Computed values

Task: estimate the DFT (r2SCAN) result for MnPd7Te2 (space group I4/mmm).
Answer: occupation n_3d per Mn atom 5.4, centroid of the occupied Mn 3d PDOS (EF = 0) -2.95 eV, occupation n_4d per Pd atom 9.3, centroid of the occupied Pd 4d PDOS (EF = 0) -2.95 eV, occupation n_5s per Te atom 1.7 and centroid of the occupied Te 5s PDOS (EF = 0) -12.70 eV